Simulation summary

[HSE06-D3(BJ)//r2SCAN+rVV10] β-Si3N4(0001) terminated with 6.0 NH2 and 6.0 NH groups per nm², reaction N-Ta(NtBu)(NEt2)2* + NH3 + NH3 → N-Ta(NtBu)(NH2)(NEt2)* + HNEt2 + NH3 (co-reactant's ligand exchange; following N-H* + Ta(NtBu)(NEt2)3 → N-Ta(NtBu)(NEt2)2* + HNEt2; the grafted Ta is bonded to one NH of the surface), 1.50 nm² cell (remark: r2SCAN+rVV10 missed its lab check on barriers): intrinsic activation energy (adsorbed state to transition state) = 1.29 eV, transition-state energy relative to the separated reactants = 0.47 eV, reverse activation barrier E_a,r with respect to the adsorbed products = 0.63 eV
[r2SCAN ΔSCF] a-InGaZnO4 at a low density of 4.75 g/cm³, O atom (neighbours Ga at 1.88 Å (which has 4 O), In at 2.10 Å (5 O), In at 2.14 Å (5 O); 3.61 Å from the defect) at an O vacancy holding one H (charge -1; as H on metal; the missing O was bonded to 2 In, 1 Ga and 1 Zn; nearest metals In at 1.7 Å, Ga at 2.0 Å, In at 2.4 Å, Zn at 2.7 Å and Zn at 3.4 Å) (remark: not checked against measurements; a learned potential made the glass; it may ionize in a larger cell; metals trap two of the electrons, and in HSE06 such forms are almost never as stable as charge +1; without the cell's charged background, about 0.2 eV higher per unit of positive charge): O 1s BE shift vs. mean O BE of the defect-free film = -0.35 eV
[r2SCAN molecular dynamics] bare α-Al2O3(0001), one impact of a neutral 50 eV Ar atom, incident along the normal, aimed at a point 0.1 Å from the highest Al atom, on a line that passes 0.10 Å from Al at the top and 1.61 Å from O 0.1 Å below the top, slab at 0 K, at the moment of the greatest force on the projectile (remark: one trajectory, not a mean): force experienced by the projectile = 97.2 eV/Å, r_NN(projectile–Al) = 1.31 Å, instantaneous penetration depth of the projectile from the topmost host atom (negative above it) = -1.14 Å, instantaneous projectile kinetic energy = 13.84 eV
[DFT (r2SCAN)] amorphous form of Ga2O3, O atom (bonded to 4 Ga; 3.87 Å from the defect) at an O vacancy (charge +2; the missing O was bonded to 3 Ga; nearest metals Ga at 1.6 Å, Ga at 2.1 Å, Ga at 2.2 Å, Ga at 3.1 Å and Ga at 3.3 Å) (remark: not checked against measurements; a learned potential made the glass; includes a lasting rearrangement of the glass; without the cell's charged background, about 0.2 eV higher per unit of positive charge; with the core hole its sign may differ): O 1s binding energy shift in the initial-state approximation, relative to the O mean in the pristine film = 0.32 eV, initial-state ΔBE(O 1s) vs. the same atom without the defect = -0.34 eV
[RPBE//r2SCAN+rVV10] otherwise H-passivated Si(110) surface, reaction C2H4(g) → C2H4* (addition to dangling bonds; one C atom bonds to each site) at two top atoms that face each other across a trough (bare Si and bare Si), 1.25 nm² cell (remark: not checked against measurements; one of the step's bonds has already formed): precursor-state adsorption energy before reaction (negative = bound) = -0.08 eV
[RPBE] Mg at the Σ9 (114)[1-10] symmetric tilt grain boundary in fcc Cu, 0.92 solute atoms per nm² (remark: the same calculation in r2SCAN missed its lab check; a lower structure may exist): segregation energy at the most stable site, relative to the most stable site in bulk Cu (negative = bound) = -0.43 eV
[PBEsol on HSE06 geometries] antiferrodistortive SrTiO3, Re atom occupying a Ti lattice site (Re_Ti), charge 0, spin 3/2, about C4h symmetry, nucleus: Ti with 6 O at 1.93 to 1.96 Å, 3.92 Å from the atom with the most spin, mean of 6 alike (remark: not checked against measurements; some of the distortion may be the host's own): ⁴⁷Ti quadrupolar coupling constant = -2.53 MHz
[HSE06 ΔSCF on r2SCAN geometries] amorphous oxide of In and Ga in the atomic ratio 2:1, O atom (of a hydroxyl; neighbours Ga at 1.86 Å (which has 5 O), In at 2.16 Å (5 O); H at 1.026 Å; 1.03 Å from the defect) at interstitial H (charge +1; as a hydroxyl; nearest metals In at 2.3 Å, Ga at 2.4 Å, Ga at 2.7 Å, In at 3.0 Å and In at 3.2 Å) (remark: a learned potential made the glass; without the cell's charged background, about 0.2 eV higher per unit of positive charge): O 1s BE shift vs. mean O BE of the defect-free film = 1.21 eV
[DFT (PBEsol)] OH-covered monoclinic HfO2(-111) (2.3 terminal OH nm⁻², 2.3 bridging OH nm⁻²), band of the C-C stretch of CH2 bonded to C and Si (mixed with the rock of CH3 bonded to C; wag of CH2 bonded to C and Si; the higher in wavenumber of 2 such; one mode per cell) at the reacting site after the step O-H* + Si(nPr)Cl3 → O-Si(nPr)Cl2* + HCl, 1.3 nm² cell (remark: not checked against measurements; the product may have lower forms): IR intensity per cell with the field normal to the surface = 7.1 km/mol
[DFT (r2SCAN)] I-doped wurtzite CdS (P6₃mc) with I on 2.78% of the S sites (5.5×10²⁰ cm⁻³), periodic array of neutral dopants, at the undoped r2SCAN+rVV10 lattice (remark: not checked against measurements): spin-orbit correction to the Fermi energy measured from the conduction band minimum of the undoped host with rigid bands at the same electron density = 0.000 eV
[hybrid DFT (HSE06)] bixbyite In2O3 [Ia-3], N on O's site next to a vacancy of In, charge +1, spin 1/2, on the In site with 6 O at a mean 2.19 Å, about C1 symmetry, nucleus: In with 5 O at 2.09 to 2.24 Å, 3.45 Å from the atom with the most spin (remark: this charge is never the stable one; the isotropic part lacks core polarization): principal ¹¹⁵In hyperfine coupling constant of smallest magnitude = 5.40 MHz, intermediate-magnitude principal value of the ¹¹⁵In hyperfine tensor = 5.57 MHz, largest-magnitude principal value of the ¹¹⁵In hyperfine tensor = 8.23 MHz
[ωB97M-V//ωB97X-D3(BJ)] the reactant complex of the gas-phase reaction MoCp2 + B(OH)(OSiH3)2 → MoH(OB(OSiH3)2)Cp2, triplet; second reactant: a molecular model of boron's hydroxyl; surface modeled: silica (remark: not checked against measurements): H(298 K) − ΣH(free reactants, 298 K) = -28.5 kJ/mol
[ωB97M-V/C-PCM//B3LYP-D4] the aqueous cleavage of the Si-B bond of SiH2(OH)-BH3⁻ (a cluster model of boron-doped silicon) by HF with H3O⁺, 3 further explicit waters, etchant at 1 mol/L, its parts already together, direct path with no adduct (remark: this method missed its lab check): Gibbs free energy barrier at 25 °C (largest rise from the reactants or any preceding minimum) = 61.4 kJ/mol, lg(k/s⁻¹) per bond from Eyring theory at 25 °C and c(preassociated etchant) = 1 mol/L = 2.0
[rev-vdW-DF2//r2SCAN+rVV10] fluorinated monoclinic HfO2(-111), with 18.3 F per nm², reaction Hf* + 4 F* + 3 NH3(g) → Hf vacancy + HfF(NH2)3(g) + 3 HF(g) at a top Hf atom (originally bonded to 6 F; already out on the surface, 6.3 Å from its lattice site), in a rebuilt form of the surface, 1.31 nm² cell (remark: r2SCAN+rVV10 missed its lab check on which materials etch; the surface has many rebuilt forms, and lower ones may exist; the surface is metastable, as it has a lower form): overall reaction energy per atom removed = 5.56 eV
[transition-state theory with Eckart tunneling on ωB97M-V//ωB97X-D3(BJ)] the gas-phase protolysis BF(CH3)2 + HF → BF2CH3 + CH4 (remark: this method missed its lab check on rates): log10 of the high-pressure-limit rate constant (cm³ molecule⁻¹ s⁻¹) at 100 °C = -25.6, log10 of the high-pressure-limit rate constant (cm³ molecule⁻¹ s⁻¹) at 200 °C = -23.0, log10 of the high-pressure-limit rate constant (cm³ molecule⁻¹ s⁻¹) at 300 °C = -21.2, log10 of the high-pressure-limit rate constant (cm³ molecule⁻¹ s⁻¹) at 400 °C = -19.9
[RPBE//rev-vdW-DF2] reaction Ni(CH2CHCH2)(Cp)* → Ni(Cp)* + CH2CHCH2* on Ni-terminated δ-Ni2Si(100) (axes b < a < c) precovered with 2.9 N(CH3)2 per nm², 1.05 nm² cell (remark: the layer rearranges into a higher form than its reference, and a lower one may exist; an adsorbate's ring lies on the surface, and has nearly left its metal; the surface itself rearranges; the reactant is unbound in this method, so this means little): E_a from the adsorbed reactant = 0.81 eV
[LAK on r2SCAN geometries] amorphous oxide of In and Zn in the atomic ratio 5:1, In atom (bonded to 6 O at 2.11 to 2.40 Å), defect-free, quenched sample 5 (remark: such values missed their lab check, which had only other elements; a learned potential made the glass): C_Q (e²qQ/h) of ¹¹⁵In = 217 MHz
[HISS] S on O's site near the interface of amorphous HfO2 on monolayer WS2, 1.3 Å into the amorphous HfO2 from interface 1, at a site bonded to 3 Hf (remark: one site in one model; shallow levels aren't counted; includes a wider rearrangement of the stack): most stable charge state for E_F at the valence band maximum of monolayer WS2 = 2 e, thermodynamically stable charge state q at E_F = E_c of monolayer WS2 = 0.00 e
[r2SCAN+rVV10//rev-vdW-DF2] Ni(CH2CHCH2)Cp adsorbed on Al/Ni-terminated NiAl(110) precovered with 5.3 CH3 per nm², 0.94 nm² cell (remark: the same calculation in rev-vdW-DF2 missed its lab check on clean surfaces): ΔE_f (ref. gaseous Ni(C3H5)(C5H5)) = -0.72 eV, change in E_ads with respect to the pristine surface (positive = less strongly bound) = -0.05 eV
[rev-vdW-DF2] cyclic C(CH)CCCHCH(O) adsorbed on the Ir(100) surface: shortest C–Ir bond length between adsorbate and surface = 2.02 Å, shortest O–Ir bond length between adsorbate and surface = 2.17 Å, longest C–C bond in the adsorbed species = 1.57 Å, intra-adsorbate C–O bond length = 1.48 Å
[transition-state theory on RPBE//r2SCAN+rVV10] Ge(111) with a monolayer of H (one on each outermost Ge atom), etch step (*Ge)3Ge(OH) + H2O(g) + NH3(g) → (*Ge)2Ge(OH)2 + *GeH + NH3(g) (H2O breaking the Ge-Ge back bond, with NH3 as the proton's relay), 1.25 nm² cell (remark: r2SCAN+rVV10 missed its lab check on barriers): log₁₀[k(25 °C)/s⁻¹] for reaction from the adsorbed complex = -36.8, log₁₀[k(250 °C)/s⁻¹] for reaction from the adsorbed complex = -16.2
[RPBE] ZnTe [F-43m], in shear on (111) along [11-2], other stresses relaxed (remark: not checked against measurements; another distortion may set in much earlier): engineering shear strain γ at the ideal shear strength = 50.7 %
[r2SCAN+rVV10 on r2SCAN geometries] Pt_i in amorphous Si2N2O, mean over cells' lowest sites (remark: not checked against measurements; a learned potential made the glass; the guest binds to a flaw of the glass in some cells): (+/0) level relative to the valence band maximum = 0.26 eV, (0/-) level relative to the valence band maximum = 2.64 eV
[r2SCAN molecular dynamics] initially bare Mo(100), then modified (added N: 7.6 per nm²), recoil ejection of Mo from the surface, kick along the outward normal to the Mo atom, which has 9 Mo-Mo and 4 Mo-N bonds to the surface and lies 0.35 Å below the highest atom, 0.79 nm² cell at 0 K, one trajectory after a recoil of 7.991 eV: peak pull-back force F_max(Mo) = 3.76 eV/Å, height gained by the molybdenum atom at the force maximum = 1.53 Å, polar ejection angle θ as the Mo clears the surface = 35 deg, lateral KE of the ejected Mo as it comes clear = 0.27 eV, slab KE as Mo clears the surface = 0.64 eV, max. displacement in the slab as the Mo gets clear = 0.65 Å